DFT results

* C1 Cs1 F1 O3 Sr1 (space group P-6m2, #187): r2SCAN+D3(BJ)-ATM lowest zone-center optical phonon frequency (negative if imaginary) 91.58 cm⁻¹, average electronic part of the relative permittivity 2.456, n∞ (orientational average) 1.567, double refraction (ne − no) -0.098
* Hf2Ta2CN3 (space group P3m1), on the lattice of Hf2Zr2CN3: SG4 DOS within ~0.2 eV of EF 0.361 states/eV per atom